[MACE-MPA-0 (machine-learned potential)] Cd4MgTe7Zn2 in Imm2, #44: ΔHf = -0.5 eV/atom
[PET-OMat-S (machine-learned potential)] Mn4SnC2As in P-6m2 (remark: not the ground state; without LO-TO splitting): highest phonon wavenumber at q = 0 (without LO–TO splitting) = 560 cm⁻¹
[MACE-MPA-0+D3(BJ) (machine-learned potential)] AsLa2N in Imma, #74: ΔHf = -1.3 eV/atom
[r2SCAN+D4] AuC3ClF5N in P2_1/m, #11 (remark: doubtful: it includes the strain energy of another functional's geometry): ΔHf = -1.0 eV/atom
[PET-OMat-S (machine-learned potential)] PtW3 in Pm-3n, #223: bulk modulus B = 283 GPa
[DFT (r2SCAN)] CdSeSnTe, sheet, ε_biax = +1% in plane (remark: without LO-TO splitting): highest phonon wavenumber at q = 0 (without LO–TO splitting) = 175 cm⁻¹
[DFT-PBEsol] CrPt3 in Pmmn (remark: not the ground state): ΔHf = -0.2 eV/atom
[DFT (r2SCAN)] Ag3Te6BrCl2 in P1, at 6 GPa (remark: doubtful: the average over energy may be far from the value at the Fermi level itself, and can even change the other way): electronic density of states near the Fermi level (within about 0.4 eV) = 0.206 states/eV per atom